Computed values

Formula & System & Functional & Shortest S–O bond length (central atom to ligand) [angstrom] & max. central atom-ligand distance d(S-O) [angstrom] & ∠O–S–O [deg] \\
\hline
gaseous S(OMe)2⁺ & doublet, cation of: dimethoxosulfur & ωB97X-D3(BJ) & 1.532 & 1.558 & 104 \\